First-principles data

At the r²SCAN level, a neutral vacant Co site in Fe-Co-Pt compound FeCoPt2 in Cm, No. 8 (36 atoms per supercell, pure elements as reference) (remark: doubtful: this method may have relaxed the cell to another structure than the given one) shows a formation energy of 1.23 eV.
According to MACE-MPA-0 (machine-learned potential), a Pt substitutional on Ag in Ag-Cu-Al compound Ag2Cu3Al8 in Cmmm, No. 65 (site fraction 1/4) has a substitution energy E_sub of -2.83 eV.
At the r²SCAN level, the (11-20) surface of CaZrNi2Sb2 (calcium zirconium nickel antimonide) in R3m, No. 160 (8.7 Å thick film) shows a surface energy of 1.33 J/m².
At the PBEsol level, Hf2WTiO8 in Cmm2 shows a B_0 of 232 GPa.
At the PBEsol level, Co substituting for Al (11-fold site) in IrAl3 in P63/mmc (4.17% Co) shows a DOS near E_F (about ±0.4 eV) of 0.221 states/eV per atom.
At the HSE06 level, ordered Zr0.5Ti0.5Si2 in Pmma, No. 51 shows a calculated energy gap of 0.00 eV.
At the PBEsol level, Cu2GeSe2Te2Zn in Fmm2, No. 42 shows a cell volume per atom of 24.0 A^3/atom.
At the r2SCAN+D3(BJ) level, the (101) surface of CaMg5La4 in P4/mmm (15.4 Å film) shows a surface energy of 1.00 J/m².
According to r²SCAN, a W substitutional on Sn in stannite-type copper zinc tin sulphide (site fraction 1/5) has a substitution energy E_sub of 1.02 eV.
At the r²SCAN level, the Rh-Ag compound Rh4Ag5 in I4/mmm, No. 139 shows a cell volume per atom of 15.6 A^3/atom.
At the r²SCAN level, a neutral vacant F site (3-fold site) in F7K3Si in P4/mbm, No. 127 (44 atoms per supercell, pure elements as reference) shows a formation energy of 6.56 eV.
According to LDA, BrC9Si10 in Cm, No. 8 (distant dopant pair) (remark: doubtful: it includes the strain energy of another functional's geometry) has a defect pairing energy (negative when pairing is favourable) of -0.344 eV.
At the r²SCAN level, the Ta-W-Mo compound Ta4W2Mo3 in P-3m1, No. 164 shows a cell length a of 4.539 Å, a cell parameter along the c axis of 8.371 Å, a ρ_calc of 15.34 g/cm3, an average nearest-neighbour interatomic distance of 2.734 Å and a shortest interatomic contact of 2.695 Å.
According to r2SCAN+rVV10, a neutral Se vacancy (site 1 of 3) in Mo3VSe3Te5 in P3m1 (36-atom cell) has a DOS near E_F (about ±0.4 eV) of 0.116 states/eV per atom, a spin polarisation near the Fermi level of 46.56 %, a cell spin magnetic moment of 5.001 Bohr magnetons and a largest single-site spin moment (m_max) of 1.922 Bohr magnetons.
According to TM, the Ca-Pd-Bi compound CaPd4Bi2 in P42/mnm, No. 136 (remark: doubtful: it includes the strain energy of another functional's geometry) has a formation energy per atom of -0.42 eV/atom.
At the r²SCAN level, a Br substitutional on S in Ba3SSe2 in P-3m1, No. 164 (site fraction 1/4) shows a cell length a of 4.660 Å, a cell parameter along the c axis of 11.36 Å, an average distance from the dopant site to its 6 nearest neighbors of 3.372 Å and a volume change per atom of 0.459 %.
At the AM05 level, the Nb-V-Ru compound Nb2V3Ru in Cmmm, No. 65 shows a calculated energy gap of 0.00 eV.
According to HSE06@PBE, the (10-10) surface of ZnTe in P63mc (3.7 Å film) has an EA of 3.22 eV. Experimentally, ZnTe (F-43m) has an electron affinity of 3.5 eV (300 K).
At the MACE-MPA-0 (machine-learned potential) level, Nb2CrRuN2 (niobium chromium ruthenium nitride) in P4mm, No. 99 shows a formation energy per atom of -0.65 eV/atom.
At the v2-sregTM level, the (001) surface of Ba-In-Bi compound BaIn3Bi2 in C2/m, No. 12 (7.9 Å thick film) shows an E_vac − E_F of 2.93 eV.
At the r²SCAN level, the Mn-Re-Au-Ga compound MnRe3Au4Ga8 in Fmm2, No. 42 shows a DOS near E_F (about ±0.4 eV) of 0.420 states/eV per atom, a spin polarisation near the Fermi level of -8.40 % and a largest single-site spin moment (m_max) of 3.720 Bohr magnetons.
According to PBEsol, the (100) surface of V-Sn compound V2Sn in I4/mmm, No. 139 (8.1 Å thick film) has a surface energy of 2.17 J/m².
At the HSE06 level, the (11-20) surface of Nb-Rh compound Nb4Rh in R-3m, No. 166 (9.1 Å thick film) shows a calculated energy gap of 0.00 eV.
According to HSE06, B25In2P27 in I-4m2, No. 119 (middle impurity pair) has a shortest In–In distance of 4.627 Å.
According to PBEsol+DMFT, a neutral vacant Co site in Ti-Co-Ag-Al compound TiCoAgAl in P4mm, No. 99 (cell size N_atoms = 32) has a largest long-lived d-shell local moment in the paramagnetic state of 0.371 Bohr magnetons and a largest instantaneous d-shell moment m_inst of 1.678 Bohr magnetons.
According to r2SCAN+rVV10, a sheet of WMoS4 in Cmm2 (4 layers) has an ionization potential of 5.50 eV.
According to r2SCAN+D3(BJ)-ATM, MgCdZnS3 (magnesium cadmium zinc sulfide) in Cm, No. 8 has a calculated largest eigenvalue gap in the neighborhood of the Fermi level of 2.601 eV and a calculated ε(lowest unoccupied) − ε(highest occupied) of 2.601 eV.
At the r2SCAN+SOC level, the (100) surface of RbMgAgTe2 in I-4m2 (13.4 Å film) (remark: doubtful: it includes the strain energy of another functional's geometry) shows a surface energy of 0.33 J/m².
At the PBEsol level, the Cu-Al compound CuAl4 in I4/mmm, No. 139 shows a DOS near E_F (about ±0.4 eV) of 0.346 states/eV per atom.
According to PBEsol+D3, Cs3KLi2Sb2 in Pm has a calculated energy gap of 0.78 eV.
According to PET-OMat-S (machine-learned potential), a neutral vacant Ga site (site 3 of 3) in As2BGa3N2 in Cm, No. 8 (32 atoms per supercell, pure elements as reference) has a formation energy of 0.74 eV.
According to r2SCAN+SOC, an In substitutional on Zn (site 2 of 2) in Sr-Pd-Zn compound Sr4Pd5Zn3 in P-6m2, No. 187 (site fraction 1/9) (remark: doubtful: it includes the strain energy of another functional's geometry) has a substitution energy E_sub of -0.12 eV.